When Ge3P4 [No. 215] (temperature: 800, grain: 20) is calculated with Boltzmann equation in the hybrid HSE06, the orientationally averaged κ_ph at T = 800 K from the BTE with HSE06 force constants is 8.58 W/(m·K), the smallest eigenvalue of κ_lat (HSE06, phonon BTE, T = 800 K) is 8.58 W/(m·K), the max/min LTC anisotropy at 800 K (DFT-HSE06 + BTE) is 1.00, the mean frequency-normalised phonon linewidth at 800 K from HSE06 Boltzmann transport is 1.05 %, the relative coherence contribution to the lattice thermal conductivity at 800 K (BTE, HSE06) is 1.86 % and the HSE06 mean phonon thermal conductivity κ_ph from the Boltzmann transport equation at 800 K and 20 nm grain size is 3.44 W/(m·K).